DFT results

DFT (r2SCAN) gives Rh<sub>4</sub>Sr<sub>3</sub>Zn<sub>4</sub> (space group I-43m, no. 217) an imaginary part of the dielectric constant due to interband transitions at 0.5 eV of 21, an imaginary part of the dielectric constant due to interband transitions at 0.75 eV of 29, an imaginary part of the dielectric constant due to interband transitions at 1 eV of 61, an imaginary part of the dielectric constant due to interband transitions at 1.25 eV of 60, an imaginary part of the dielectric constant due to interband transitions at 1.5 eV of 34 and an imaginary part of the dielectric constant due to interband transitions at 2 eV of 16.
DFT (r2SCAN) gives Bi<sub>2</sub>P<sub>2</sub>PdPt<sub>7</sub> (space group I4/mmm, no. 139) an imaginary part of the dielectric constant due to interband transitions at 0.5 eV of 104, an imaginary part of the dielectric constant due to interband transitions at 0.75 eV of 53, an imaginary part of the dielectric constant due to interband transitions at 1 eV of 43, an imaginary part of the dielectric constant due to interband transitions at 1.25 eV of 45, an imaginary part of the dielectric constant due to interband transitions at 1.5 eV of 33 and an imaginary part of the dielectric constant due to interband transitions at 2 eV of 18.
DFT (r2SCAN) predicts that PPd<sub>5</sub>V (space group P4/mmm, no. 123) has an imaginary part of the dielectric constant due to interband transitions at 3 eV of 16 and an imaginary part of the dielectric constant due to interband transitions at 5 eV of 6.9.
DFT (r2SCAN) predicts that Ag<sub>2</sub>CuY (space group Cmcm, no. 63) has an imaginary part of the dielectric constant due to interband transitions at 3 eV of 9.1 and an imaginary part of the dielectric constant due to interband transitions at 5 eV of 5.0.
DFT (r2SCAN) predicts that CaGe<sub>2</sub>Mg (space group Pnma, no. 62) has an imaginary part of the dielectric constant due to interband transitions at 3 eV of 19 and an imaginary part of the dielectric constant due to interband transitions at 5 eV of 7.6.
DFT (r2SCAN) predicts that BRe<sub>3</sub> (space group Cmcm, no. 63) has an imaginary part of the dielectric constant due to interband transitions at 0.5 eV of 88, an imaginary part of the dielectric constant due to interband transitions at 0.75 eV of 62, an imaginary part of the dielectric constant due to interband transitions at 1 eV of 42, an imaginary part of the dielectric constant due to interband transitions at 1.25 eV of 36, an imaginary part of the dielectric constant due to interband transitions at 1.5 eV of 35 and an imaginary part of the dielectric constant due to interband transitions at 2 eV of 32.
DFT (r2SCAN) predicts that S<sub>4</sub>Sc<sub>3</sub> (space group I4/mmm, no. 139) has an imaginary part of the dielectric constant due to interband transitions at 0.5 eV of 1.7, an imaginary part of the dielectric constant due to interband transitions at 0.75 eV of 0.47, an imaginary part of the dielectric constant due to interband transitions at 1 eV of 0.31, an imaginary part of the dielectric constant due to interband transitions at 1.25 eV of 0.57, an imaginary part of the dielectric constant due to interband transitions at 1.5 eV of 1.6 and an imaginary part of the dielectric constant due to interband transitions at 2 eV of 0.66.
DFT (r2SCAN) predicts that GaNi<sub>9</sub>Sb<sub>2</sub> (space group P4/mmm, no. 123) has an imaginary part of the dielectric constant due to interband transitions at 0.5 eV of 30, an imaginary part of the dielectric constant due to interband transitions at 0.75 eV of 54, an imaginary part of the dielectric constant due to interband transitions at 1 eV of 62, an imaginary part of the dielectric constant due to interband transitions at 1.25 eV of 58, an imaginary part of the dielectric constant due to interband transitions at 1.5 eV of 46 and an imaginary part of the dielectric constant due to interband transitions at 2 eV of 21.